First-principles data

Compound; Symmetry; System; Functional; Mean nearest-neighbour (NN) distance of bromine for a coordination number of 8 [angstrom]
orthorhombic ordered CsI0.5Br0.5; Pmma; 2/2 SL; PBEsol; 3.750